Computed values

Mn5Ni8Cu3Ga4 (space group I4mm) was studied in r2SCAN meta-GGA, where its epitaxial strain on silicon (001) at the optimal symmetry-conserving lattice match equals 0.0 %, its minimum coincidence cell area A_min on Si(001) (misfit ≤ 2%) equals 15 Å², its misfit strain for the best simple symmetry-preserving match to Si(001) equals 0.0 % and its epitaxial strain on Si(001) (best simple match) equals 0.0 %.
Ba2AlF7 (space group P42/m) was studied in r2SCAN meta-GGA, where its epitaxial strain on silicon (001) at the optimal symmetry-conserving lattice match equals 0.4 %, its minimum coincidence cell area A_min on Si(001) (misfit ≤ 2%) equals 59 Å², its misfit strain for the best simple symmetry-preserving match to Si(001) equals 0.4 % and its epitaxial strain on Si(001) (best simple match) equals 0.4 %.